tetragonal V2CrAl in P4_2/mmc / r2SCAN / calculated band gap: 0.00 eV
tetragonal YZnAsO in P4/nmm / DD-r²SCANH / median ħω of optical transitions: 4.964 eV